Simulation summary

When AuCu3Pd4 (Pmma) is calculated with r²SCAN, the mean imaginary part of the interband dielectric function from 800 to 2500 nm is 38.
We ran r²SCAN on LaFeNi2 (P63/mmc) and found that its mean imaginary part of the interband dielectric function from 800 to 2500 nm is 38.
We ran r²SCAN on NbCoIrGa (I-4m2) and found that its mean imaginary part of the interband dielectric function from 800 to 2500 nm is 34.
We ran r²SCAN on UAsS (P4/nmm) and found that its mean imaginary part of the interband dielectric function from 800 to 2500 nm is 23.
We ran r²SCAN on Nb3Mo4 (R-3) and found that its mean imaginary part of the interband dielectric function from 800 to 2500 nm is 33.
We ran r²SCAN on AlV12As3 (Pmmm) and found that its mean imaginary part of the interband dielectric function from 800 to 2500 nm is 48.
When Au5Bi (Cmmm) is calculated with r²SCAN, the mean imaginary part of the interband dielectric function from 800 to 2500 nm is 45.
When CoTiB (P-62m) is calculated with r²SCAN, the mean imaginary part of the interband dielectric function from 800 to 2500 nm is 29.
When Ga3RhCa3Ge2 (P-62m) is calculated with r²SCAN, the mean imaginary part of the interband dielectric function from 800 to 2500 nm is 18.
When LaAgAs2 (Fmm2) is calculated with r²SCAN, the mean imaginary part of the interband dielectric function from 800 to 2500 nm is 8.8.
We ran r²SCAN on Ru6Sc5La (Immm) and found that its mean imaginary part of the interband dielectric function from 800 to 2500 nm is 48.
When RhSc3C4 (Immm) is calculated with r²SCAN, the mean imaginary part of the interband dielectric function from 800 to 2500 nm is 11.
When Al8Fe4Eu (I4/mmm) is calculated with r²SCAN, the mean imaginary part of the interband dielectric function from 800 to 2500 nm is 35.
When Bi2Hf4SbP (P-3m1) is calculated with r²SCAN, the mean imaginary part of the interband dielectric function from 800 to 2500 nm is 35.
When ZrHfCuS4 (Imma) is calculated with r²SCAN, the mean imaginary part of the interband dielectric function from 800 to 2500 nm is 2.0.
We ran r²SCAN on Al2Pd4ZrLa (P-6m2) and found that its mean imaginary part of the interband dielectric function from 800 to 2500 nm is 27.
When Al2Mg2Y (I4/mmm) is calculated with r²SCAN, the mean imaginary part of the interband dielectric function from 800 to 2500 nm is 36.
When Ga2La3Si2 (C2/m) is calculated with r²SCAN, the mean imaginary part of the interband dielectric function from 800 to 2500 nm is 30.
We ran r²SCAN on AlRuNiY2 (Imm2) and found that its mean imaginary part of the interband dielectric function from 800 to 2500 nm is 34.
When Sn3Ni2Y3 (Cmcm) is calculated with r²SCAN, the mean imaginary part of the interband dielectric function from 800 to 2500 nm is 29.
We ran r²SCAN on PdMg3Y3Si2 (P-62m) and found that its mean imaginary part of the interband dielectric function from 800 to 2500 nm is 24.
We ran r²SCAN on Al2Ba2Ge2P (C2/m) and found that its mean imaginary part of the interband dielectric function from 800 to 2500 nm is 9.2.
We ran r²SCAN on Pt3Ca (R-3m) and found that its mean imaginary part of the interband dielectric function from 800 to 2500 nm is 51.
When GaNb4Sb2 (I4/mcm) is calculated with r²SCAN, the mean imaginary part of the interband dielectric function from 800 to 2500 nm is 32.